At the DFT-PBEsol level, BeAg2SiS4 [No. 82] shows a direction-averaged n(0) of 2.614 and a linear birefringence (e-ray index minus o-ray index) of -0.102.
According to DFT-PBEsol, Lu5YO9 [P3m1] has a direction-averaged n(0) of 2.147 and a linear birefringence (e-ray index minus o-ray index) of -0.037.
At the DFT-PBEsol level, calcium zirconate [No. 148] shows a direction-averaged n(0) of 2.035 and a linear birefringence (e-ray index minus o-ray index) of -0.141. Experiment gives CaZrO3 (orthorhombic perovskite, Pnma) a refractive index of 2.06 (at 589 nm, greatest principal value).
At the DFT-PBEsol level, MgLu2GeO6 [No. 148] shows a direction-averaged n(0) of 2.060 and a linear birefringence (e-ray index minus o-ray index) of -0.030.
According to DFT-PBEsol, TiSiC2 [No. 160] has a direction-averaged n(0) of 3.645.
According to DFT-PBEsol, LuSi2NbO8 [I-4] has a direction-averaged n(0) of 2.232 and a linear birefringence (e-ray index minus o-ray index) of -0.052.
At the DFT-PBEsol level, ZnAl6SnN8 [No. 111] shows a direction-averaged n(0) of 2.329 and a linear birefringence (e-ray index minus o-ray index) of 0.036.
At the DFT-PBEsol level, ordered Mg0.75Hg0.25Se [No. 215] shows a direction-averaged n(0) of 2.476 and a linear birefringence (e-ray index minus o-ray index) of 0.000.